We ran r2SCAN on HSE06 geometries on the Ta-Al pair (Ta_Hf–Al_Hf) in ordered Hf₀.₅Zr₀.₅O₂ (Pc) (polar orthorhombic phase, Hf and Zr in alternate (001) planes, charge +1, spin 1/2, about C1 symmetry, nucleus: O with 1 Al at 1.96 Å, 1 Hf at 2.05 Å and 1 Zr at 2.19 Å, 2.41 Å from the atom with the most spin) (remark: in a test radical the isotropic part was over 25% off the all-electron value) and found that its isotropic ¹⁷O hyperfine coupling a is -38.1 MHz and its axial ¹⁷O hyperfine coupling b (A∥ = a + 2b) is -29.4 MHz.